Task: estimate the DFT-PBEsol result for a 2-atom Pd cluster on Si(111), with one CH3 on each top Si atom (lowest form found, unreacted with the surface) (remark: the same calculation in r2SCAN+rVV10 missed its lab check; an atom lies within the surface; the lowest form lies wholly beneath the top layer; a much lower form may have been missed; rests on an intact structure that is metastable against reacting with the surface; a lower structure may have been missed; the heaped form may be barely stable, or a saddle; the flat form isn't level).
Answer: formation energy per atom relative to the bulk metal 0.46 eV and per-atom atomization energy of the supported cluster, to free atoms and the bare surface 3.99 eV

Q: What does DFT-PBEsol give for Re_6 adsorbed on pristine rutile TiO2(110) (minimum-energy configuration found, non-reacted with the surface) (remark: the same calculation in r2SCAN+rVV10 missed its lab check; a cluster reacted with the surface in this method; depends on the slab's thickness)?
A: The formation energy per atom relative to the bulk metal is 2.59 eV, the per-atom atomization energy of the supported cluster, to free atoms and the bare surface is 6.20 eV and the dissociation energy into adsorbed 3-atom and 3-atom clusters is 4.02 eV.

Task: estimate the DFT-PBEsol result for Fe_5/β-Si3N4(10-10), NH2 density 4.5 nm⁻², NH density 4.5 nm⁻² (minimum-energy configuration found, non-reacted with the surface) (remark: the same calculation in r2SCAN+rVV10 missed its lab check).
Answer: formation energy per atom relative to the bulk metal 2.16 eV and per-atom atomization energy of the supported cluster, to free atoms and the bare surface 3.50 eV

Task: estimate the rev-vdW-DF2 result for Rh_2/m-ZrO2(-111) (clean surface) (minimum-energy configuration found, non-reacted with the surface) (remark: the same calculation in r2SCAN+rVV10 missed its lab check).
Answer: formation energy per atom relative to the bulk metal 2.44 eV and per-atom atomization energy of the supported cluster, to free atoms and the bare surface 3.67 eV

Task: estimate the r²SCAN+rVV10 result for a cluster of 2 ruthenium atoms on hydroxylated monoclinic HfO2(-111) with 2.3 terminal OH per nm² and 2.3 bridging OH per nm² (minimum-energy configuration found, non-reacted with the surface) (remark: this method missed its lab check; rests on an intact structure that is metastable against reacting with the surface).
Answer: formation energy per atom relative to the bulk metal 3.65 eV and per-atom atomization energy of the supported cluster, to free atoms and the bare surface 3.02 eV

Q: What does r²SCAN+rVV10 give for Pd_4/NiAl(110) (clean surface) (minimum-energy configuration found, non-reacted with the surface) (remark: this method missed its lab check; a larger cell may hold a lower, longer shape; this method wrongly makes the bulk metal magnetic)?
A: The formation energy per atom relative to the bulk metal is 0.08 eV.

Task: estimate the r²SCAN+rVV10 result for Pd_5 on low-temperature (α) cristobalite SiO2(101), 4.9 F·nm⁻² (minimum-energy configuration found, non-reacted with the surface) (remark: this method missed its lab check; this method wrongly makes the bulk metal magnetic).
Answer: formation energy per atom relative to the bulk metal 2.21 eV

Q: What does DFT-PBEsol give for Re_3 on bare Ge(100)-p(2×2) featuring buckled surface dimers, no passivation (lowest-energy isomer located, incl. any surface reaction) (remark: the same calculation in r2SCAN+rVV10 missed its lab check; may include a change of the surface itself; an atom lies within the surface; the lowest form lies wholly beneath the top layer; it reacts with the surface, and a lower structure may well be missing)?
A: The formation energy per atom relative to the bulk metal is 1.17 eV and the per-atom atomization energy of the supported cluster, to free atoms and the bare surface is 7.62 eV.